formula; symmetry; measured; functional; result
Cs2PbGe; I-42d; -; r2SCAN; "theoretical density 5.16 g/cc; energy relative to competing phases 18 meV atom⁻¹; E_coh 2.36 eV atom⁻¹"
Sb2Te2S; R-3m; -; r2SCAN+D4; theoretical density 5.84 g/cc
Cu2PdO3; P42/mmc; -; r2SCAN+U; "theoretical density 6.83 g/cc; energy relative to competing phases 46 meV atom⁻¹; DOS(EF) 0.14 per eV per atom"
monoclinic NbTe2; -; density = 7.6 g/cm³; r2SCAN+rVV10; "theoretical density 7.20 g/cc; energy relative to competing phases -52 meV atom⁻¹; E_coh 4.44 eV atom⁻¹; DOS(EF) 0.37 per eV per atom"
LuSn4; R-3m; -; r2SCAN; "theoretical density 6.79 g/cc; E_coh 3.58 eV atom⁻¹; DOS(EF) 0.367 per eV per atom"
TlAuS; Cmcm; -; r2SCAN; "theoretical density 8.75 g/cc; energy relative to competing phases 32 meV atom⁻¹; E_coh 3.13 eV atom⁻¹"
AcTaO4; P21/c; -; r2SCAN; "theoretical density 9.13 g/cc; energy relative to competing phases 13 meV atom⁻¹; E_coh 7.30 eV atom⁻¹"
CaY2Te8Se2; P-4m2; -; vdW-DF3-opt2; "theoretical density 6.01 g/cc; energy relative to competing phases 83 meV atom⁻¹; DOS(EF) 0.26 per eV per atom"
Co20Si3B6; Fm-3m; -; r2SCAN; "theoretical density 8.01 g/cc; energy relative to competing phases 41 meV atom⁻¹; E_coh 5.20 eV atom⁻¹; DOS(EF) 0.63 per eV per atom"
Nb2Fe4ZnSn; R-3m; -; r2SCAN; "theoretical density 8.57 g/cc; energy relative to competing phases 114 meV atom⁻¹; E_coh 4.51 eV atom⁻¹; DOS(EF) 0.33 per eV per atom"
α-GeTe; R3m; density = 6.14 g/cm³, cohesive energy = 589 kJ/mol (heats of formation); r2SCAN+rVV10; "theoretical density 6.12 g/cc; energy relative to competing phases 24 meV atom⁻¹; E_coh 3.33 eV atom⁻¹"
TlIO3; R3m; density = 6.8 g/cm³ (trigonal); r2SCAN; "theoretical density 6.79 g/cc; energy relative to competing phases -8 meV atom⁻¹; E_coh 2.93 eV atom⁻¹"
Ca5Ga2O3N2; I4/mmm; -; r2SCAN; "theoretical density 3.90 g/cc; energy relative to competing phases 13 meV atom⁻¹; E_coh 4.88 eV atom⁻¹; DOS(EF) 0.07 per eV per atom"
Ba9Cd4Sb8Te; Pbam; -; r2SCAN+rVV10; "theoretical density 5.64 g/cc; energy relative to competing phases 29 meV atom⁻¹; E_coh 3.42 eV atom⁻¹"
Pd3TeSe3; R3m; -; rev-vdW-DF2; "theoretical density 7.92 g/cc; energy relative to competing phases 49 meV atom⁻¹; DOS(EF) 0.40 per eV per atom"
SrLaTiN3; P4/nmm; -; r2SCAN; "theoretical density 5.49 g/cc; energy relative to competing phases 28 meV atom⁻¹; E_coh 5.70 eV atom⁻¹"
CaSc7O8; Fm-3m; -; r2SCAN; "theoretical density 4.46 g/cc; E_coh 6.42 eV atom⁻¹; DOS(EF) 0.378 per eV per atom"
Mg6(NO3)(OH)7F4; P21; -; r2SCAN+rVV10; "theoretical density 2.52 g/cc; energy relative to competing phases 40 meV atom⁻¹; E_coh 4.45 eV atom⁻¹"
KBa3Hf2Nb2O12; R-3m; -; r2SCAN+rVV10; "theoretical density 7.12 g/cc; energy relative to competing phases 14 meV atom⁻¹; E_coh 6.81 eV atom⁻¹; DOS(EF) 0.11 per eV per atom"
ScVB4; P6/mmm; -; r2SCAN; "theoretical density 4.39 g/cc; energy relative to competing phases -32 meV atom⁻¹; E_coh 6.46 eV atom⁻¹; DOS(EF) 0.21 per eV per atom"
CsLiZn2Br6; P1; -; r2SCAN+rVV10; "theoretical density 4.15 g/cc; energy relative to competing phases -11 meV atom⁻¹; E_coh 2.87 eV atom⁻¹"
Li4ZnGa2; Cmcm; -; r2SCAN; "theoretical density 3.75 g/cc; energy relative to competing phases 14 meV atom⁻¹; E_coh 2.24 eV atom⁻¹; DOS(EF) 0.25 per eV per atom"
Cs2NiTe2; Pnnm; -; r2SCAN+rVV10; "theoretical density 5.16 g/cc; energy relative to competing phases 79 meV atom⁻¹; E_coh 3.10 eV atom⁻¹"
Ta4CN; P-3m1; -; r2SCAN; "theoretical density 15.28 g/cc; energy relative to competing phases 58 meV atom⁻¹; E_coh 8.19 eV atom⁻¹; DOS(EF) 0.38 per eV per atom"